crystal & symmetry & case & functional & result \\
\hline
SrAg4Zn & P-6m2 & +3% biaxial strain in the (0001) plane, other dimensions held & r²SCAN+SOC & electronic density of states near the Fermi level (within about 0.2 eV) 0.414 states/eV per atom; energy difference ΔE with respect to the unstrained lattice 15.67 meV atom⁻¹; mean in-plane stress (negative in compression) 3.642 GPa \\
Fe5Ga2Sn & I4/mmm & - & DFT (PBEsol) & electronic density of states near the Fermi level (within about 0.2 eV) 1.006 states/eV per atom; spin polarization near the Fermi level -46.58 %; maximum site-projected spin moment 2.595 μ_B \\
NbMoCo$_4$ & F-43m & - & DFT (r2SCAN) & electronic density of states near the Fermi level (within about 0.2 eV) 1.731 states/eV per atom \\
rhombohedral Mg2HfBiO6 & R3, #146 & biaxially strained by +2.4% in the (0001) plane & rSCAN & electronic density of states near the Fermi level (within about 0.2 eV) 0.487 states/eV per atom \\